| Formula | Case | Theory | Remark | Result |
|---|---|---|---|---|
| elementary step Rh(cyclo[CCHCHCHCH])(CO)2(ads) → Rh(CO)2(ads) + cyclo[CCHCHCHCH](ads) on the Rh(111) surface | - | rev-vdW-DF2 | this method puts whole depositions too far uphill; a ligand is bound by another atom than usual | ΔEr (each adsorbed species calculated separately) 0.72 eV |
| dissociation of adsorbed CHC into adsorbed C2 and H on the N/Ti-terminated TiN(100) surface | - | r²SCAN+rVV10//rev-vdW-DF2 | not checked against measurements | ΔEr (each adsorbed species calculated separately) 1.37 eV |
| CH2CCH dissociation into CH2 and CHC on the Si-terminated (011) surface of MnP-type RhSi (lattice axes b < a < c) | - | r²SCAN+rVV10//rev-vdW-DF2 | not checked against measurements | ΔEr (each adsorbed species calculated separately) 0.66 eV |
| the reaction BHN(CH3)2* → N(CH3)2* + BH* on Mo(110) | - | rev-vdW-DF2 | not checked against measurements | ΔEr (each adsorbed species calculated separately) 0.45 eV |
| amorphous MoO3 with 4.1 OH/nm² (model of the native oxide on Mo) | reaction C2H5O* → C2H4O + H* at a full inhibitor layer of ethanol (bound by EtOH + OH* → C2H5O* + H2O; 3.4 per nm²), 1.46 nm² periodic slab model | HSE06-D3(BJ)//r²SCAN+rVV10 | r2SCAN+rVV10 missed its lab check on layers' densities and losses; one patch of a glass that a learned potential made | E_rxn, separated final state 0.96 eV |
| AlHCl(a) → AlCl(a) + H(a) on the Ir(111) facet | - | optB88-vdW//rev-vdW-DF2 | this method puts whole depositions too far uphill; a bond is so stretched that an adsorbate may be little more than its pieces | ΔEr (each adsorbed species calculated separately) 0.07 eV |
| reaction C6H6* → cyclo[CCHCHCHCHCH]* + H* on Si-terminated C54-TiSi2(111) precovered with 18.4 Si per nm² | periodic surface cell of 1.36 square nanometres | rev-vdW-DF2 | not checked against measurements; the surface itself rearranges; the layer rearranges into a lower form than its reference; an adsorbed state may be short-lived; the layer is metastable | ΔEr (each adsorbed species calculated separately) -1.22 eV |
| clean Cu(111) surface | reaction [C4H9S]* + Hf(OtBu)4 → OtBu* + [C4H9S]Hf(OtBu)3* (Hf(OtBu)4 = tetrakis(tert-butoxo)hafnium) at a full inhibitor layer of butanethiol (bound by BuSH → C4H9S* + ½ H2; 6.1 per nm²), less one molecule per cell,, 1.48 nm² periodic slab model | optB88-vdW//r²SCAN+rVV10 | not checked against measurements; a product has no bond to the surface, and might desorb; a surface atom is drawn up, over an unknown barrier; the separated products may be too high | reaction energy including product desorption, relative to the separated reactants 3.80 eV |
| otherwise clean Si(001)-2×1 with an in-plane strain of +1.5% | reaction Cl* + H* → HCl(g) (recombinative desorption) at neighbouring atoms of two dimers in one row (Si-Cl and Si-H), 2.44 nm² simulation cell | r²SCAN+rVV10 | not checked against measurements | E_rxn to fully separated products 2.87 eV |
| hydroxylated m-ZrO2(-111), bridging OH coverage 4.5 nm⁻² | reaction [C4H10O3P]H* + Hf(NMe2)4 → [C4H10O3P]Hf(NMe2)3* + HNMe2 (Hf(NMe2)4 = tetrakis(dimethylamido)hafnium) at a full inhibitor layer of butylphosphonic acid (bound by BuPO3H2 + OH* → PC4H10O3* + H2O; 4.5 per nm²), 1.33 nm² periodic slab model | rev-vdW-DF2//r²SCAN+rVV10 | not checked against measurements; a product has no bond to the surface, and might desorb; other bonds change too; the reference layer relaxed to a lower form; the separated products may be too high | reaction energy including product desorption, relative to the separated reactants -0.64 eV |
| Al(CH3)3F(a) → Al(CH3)3(a) + F(a) on the Ru(0001) facet | - | RPBE//rev-vdW-DF2 | this method puts whole depositions too far uphill; a bond is so stretched that an adsorbate may be little more than its pieces; a pose with a barely broken bond is lower | ΔEr (each adsorbed species calculated separately) 1.46 eV |
| dissociation of adsorbed Rh(CH2CHCH2)(CO)2 into adsorbed Rh(CH2CHCH)(CO)2 and H on the Al/Rh-terminated RhAl(110) surface | - | RPBE//rev-vdW-DF2 | this method puts whole depositions too far uphill | ΔEr (each adsorbed species calculated separately) 0.26 eV |